Simulation summary

compound; space group; functional; result
intermetallic Sc₅ZnGa₄; P4/mmm; DFT-r2SCAN; resistivity × MFP, worst axis 38.1 ×10⁻¹⁶ Ω m²
intermetallic CoNiPd₄; Cmmm; DFT-r2SCAN; "plasma frequency 5.68 eV; root-mean-square Fermi velocity 4.56 ×10⁵ m/s; ρ0 × λ 9.57 ×10⁻¹⁶ Ω m²; minimum plasma frequency 5.15 eV; ħω_p (max) 6.13 eV; ρ0λ along the best axis 7.95 ×10⁻¹⁶ Ω m²"
ordered Rb₂Te₀.₅Se₀.₅; P4/mmm; r²SCAN+SOC; r2SCAN gap with SOC 2.09 eV
intermetallic ZrZn₂Ga₃; Cmmm; DFT-r2SCAN; "average Zr Bader charge 1.27 e; average Zn Bader charge -0.07 e; average Ga Bader charge -0.38 e"